Simulation summary

HSE06 hybrid DFT gives monoclinic BaGeS2 in Pm, #6 a V/N of 26.3 Å^3/atom.
DFT (PBEsol) gives cubic Sc-Nb-Co compound ScNbCo4 in F-43m, #216 (under biaxial strain of +2% in the (110) plane) (remark: without LO-TO splitting) a top zone-centre optical mode of 339 cm⁻¹.
TM predicts that ZrRu4Ga3 in P4/mmm has an average DOS within approximately ±0.2 eV of the Fermi level of 0.775 states/eV per atom.
OFR2 predicts that MgZn2S3 in P31m has a V/N of 20.3 Å^3/atom.
HSE06 hybrid DFT predicts that tetragonal Y2PBi in P4/nmm, #129 (remark: without LO-TO splitting) has a top zone-centre optical mode of 334 cm⁻¹.
DFT (PBEsol) predicts that tetragonal MgPbSi2Sb4 in I-4, #82 has a density of 5.369 g/cm³, a mean NN distance of 2.667 angstrom, a cell length a of 6.996 angstrom, a c of 9.793 angstrom and a mean Pb-site bond distance (CN = 4) of 3.080 angstrom.
DFT-LDA gives cubic AgSeF6 in Fm-3m, #225 a softest optical mode frequency at q = 0 (negative if unstable) of -36.37 cm⁻¹.
r2SCAN meta-GGA predicts that monoclinic V-Ni compound V5Ni in P2/m, #10 ((001) in-plane biaxial strain of +1.5%, no out-of-plane cell relaxation) has an average DOS within approximately ±0.2 eV of the Fermi level of 1.235 states/eV per atom.